DFT results

reaction Mo(C6H6)2* → Mo(cyclo[CCHCHCHCHCH])(C6H6)* + H* on Mo(321) precovered with 10.8 O per nm², supercell area of 1.67 nm²
functional: RPBE//rev-vdW-DF2
remark: any barrier to entering the layer is left out
Ea,app (from the gas-phase reactant): 0.85 eV

the reaction Rh(acac)3* → Rh(acac)2* + acac* on Rh(211) precovered with 5.6 NH per nm², 1.78 nm² cell, acac: acetylacetonate
functional: r²SCAN+rVV10//rev-vdW-DF2
remark: the same calculation in rev-vdW-DF2 missed its lab check on clean surfaces' barriers; any barrier to entering the layer is left out; DFT didn't follow the whole path; the slab's lower magnetic state isn't used
Ea,app (from the gas-phase reactant): -0.51 eV

the reaction NH3* → NH2* + H* on Ir(111) precovered with 1.9 (Cp) per nm², 1.61 nm² cell
functional: rev-vdW-DF2
remark: this method missed its lab check on clean surfaces' barriers; the layer has a lower arrangement that the search missed; any barrier to entering the layer is left out
Ea,app (from the gas-phase reactant): 0.19 eV

reaction Ru(cymene)(tmm)* → Ru(cyclo[C(C(CH3)2)CHCHC(CH3)CHCH])(tmm)* + H* on Ru(0001) precovered with 5.0 O per nm², 1.59 nm² cell, cymene: p-cymene, tmm: trimethylenemethane
functional: rev-vdW-DF2
remark: this method missed its lab check on clean surfaces' barriers; any barrier to entering the layer is left out
Ea,app (from the gas-phase reactant): -0.97 eV

reaction Ru(C6H6)(chd)* → Ru(cyclo[CH2CHCHCHCHCH])(C6H6)* + H* on Al-terminated RuAl(100) precovered with 16.1 H per nm², 1.61 nm² cell, chd: 1,3-cyclohexadiene
functional: RPBE//rev-vdW-DF2
remark: any barrier to entering the layer is left out; DFT didn't follow the whole path
Ea,app (from the gas-phase reactant): 2.08 eV

reaction AlH3(N(CH3)3)* → AlH2(N(CH3)3)* + H* on Al/Sc-terminated Al3Sc(111) precovered with 2.5 Me-amd per nm², 2.03 nm² cell, Me-amd: N,N'-dimethylacetamidinate
functional: optB88-vdW//rev-vdW-DF2
remark: the same calculation in rev-vdW-DF2 missed its lab check on clean surfaces' barriers; the layer rearranges into a higher form than its reference, and a lower one may exist
Ea,app (from the gas-phase reactant): -1.13 eV

the reaction NiCp(NO)* → Ni(NO)* + (Cp)* on Ni/Si-terminated NiSi(111) precovered with 5.2 Cl per nm², 1.16 nm² cell
functional: r²SCAN+rVV10//rev-vdW-DF2
remark: the same calculation in rev-vdW-DF2 missed its lab check on clean surfaces' barriers; the saddle has no imaginary mode on a rigid slab; the surface itself rearranges; the layer rearranges into a higher form than its reference, and a lower one may exist; the search may have missed a lower arrangement of the layer; a lower path may have been missed; DFT didn't follow the whole path
Ea,app (from the gas-phase reactant): -0.07 eV

the reaction SiCl4* → SiCl3* + Cl* on Si-terminated tetragonal WSi2(112) precovered with 9.6 CO per nm², 1.24 nm² cell
functional: r²SCAN+rVV10//rev-vdW-DF2
remark: the same calculation in rev-vdW-DF2 missed its lab check on clean surfaces' barriers; the layer has a lower arrangement that the search missed; the barrier may be too high, as the path starts above the reactants' lowest state; the surface itself rearranges; counts from the reactant's rearranged layer; the top may be too high, as its layer is in a higher form than the reactant's; the search may have missed a lower arrangement of the layer; may include a further rebuilding of the surface; the layer is metastable; the barrier may be too low, as DFT didn't follow the whole path
Ea,app (from the gas-phase reactant): 1.52 eV

Si₃H₈* → SiH₃SiHSiH₃* + H* over Si-terminated Mo₃Si(110) in the presence of 3.0 CO per nm², supercell area of 1.35 nm²
functional: optB88-vdW//rev-vdW-DF2
remark: the same calculation in rev-vdW-DF2 missed its lab check on clean surfaces' barriers
Ea,app (from the gas-phase reactant): -1.44 eV
change in transition-state energy from the clean surface, with both energies relative to the gas: 0.02 eV

reaction HN(CH3)2* → N(CH3)2* + H* on Al-terminated γ-TiAl(110) precovered with 8.8 C per nm², supercell area of 1.37 nm²
functional: r²SCAN+rVV10//rev-vdW-DF2
remark: the same calculation in rev-vdW-DF2 missed its lab check on clean surfaces' barriers; the layer has a lower arrangement that the search missed; the surface itself rearranges; counts from the reactant's rearranged layer; may include a further rebuilding of the surface; the layer is metastable; any barrier to entering the layer is left out; the slab's lower magnetic state isn't used
Ea,app (from the gas-phase reactant): -1.43 eV

SiH₃N(CH₃)₂* → N(CH₃)₂* + SiH₃* on silicon-terminated tetragonal MoSi₂(112) with 19.4 preadsorbed Mo/nm², supercell area of 1.24 nm²
functional: optB88-vdW//rev-vdW-DF2
remark: the same calculation in rev-vdW-DF2 missed its lab check on clean surfaces' barriers; the barrier may be too high, as the path starts above the reactants' lowest state; the surface itself rearranges; the layer rearranges into a higher form than its reference, and a lower one may exist
Ea,app (from the gas-phase reactant): -2.19 eV

reaction Rh(CH2CHCH2)(CO)2* → Rh(CH2CHCH2)(CO)* + CO* on Si-terminated MnP-type RhSi(011) (axes b < a < c) precovered with 3.8 CH2CHCH2 per nm², supercell area of 1.58 nm²
functional: r²SCAN+rVV10//rev-vdW-DF2
remark: the same calculation in rev-vdW-DF2 missed its lab check on clean surfaces' barriers; the layer has a lower arrangement that the search missed; the layer rearranges into a higher form than its reference, and a lower one may exist; any barrier to entering the layer is left out
Ea,app (from the gas-phase reactant): -1.69 eV

reaction RuO₄* → RuO₃* + O* on Ru/Si-terminated CsCl-type RuSi(110) precovered with 12.3 O per nm², supercell area of 0.97 nm²
functional: optB88-vdW//rev-vdW-DF2
remark: the same calculation in rev-vdW-DF2 missed its lab check on clean surfaces' barriers; the layer has a lower arrangement that the search missed; the barrier may be too high, as the path starts above the reactants' lowest state; the surface itself rearranges; the layer rearranges into a higher form than its reference, and a lower one may exist; the search may have missed a lower arrangement of the layer; may include a further rebuilding of the surface; any barrier to entering the layer is left out; an earlier saddle may be higher
Ea,app (from the gas-phase reactant): -3.98 eV

the reaction CoCp(CO)2* → Co(CO)2* + (Cp)* on Co/Si-terminated CoSi(100) precovered with 5.1 CH3 per nm², 1.56 nm² cell
functional: RPBE//rev-vdW-DF2
remark: DFT didn't follow the whole path
Ea,app (from the gas-phase reactant): 1.46 eV

reaction Ti(CH3CH(CH3)O)4* → Ti(CH3CH(CH3)O)3* + CH3CH(CH3)O* on Si-terminated C54-TiSi2(111) precovered with 8.8 Si per nm², supercell area of 1.82 nm²
functional: RPBE//rev-vdW-DF2
remark: the search may have missed a lower arrangement of the layer; the path may rise further; only an estimate, as no saddle converged
Ea,app (from the gas-phase reactant): 0.42 eV

the reaction Si2Cl6* → SiCl2SiCl3* + Cl* on Si-terminated CoSi2(111) precovered with 8.1 Cl per nm², 1.12 nm² cell
functional: optB88-vdW//rev-vdW-DF2
remark: the same calculation in rev-vdW-DF2 missed its lab check on clean surfaces' barriers; the saddle has no imaginary mode on a rigid slab; the surface itself rearranges; the layer rearranges into a higher form than its reference, and a lower one may exist; the saddle is mainly another motion than the bond's breaking
Ea,app (from the gas-phase reactant): 3.20 eV
change in transition-state energy from the clean surface, with both energies relative to the gas: 2.91 eV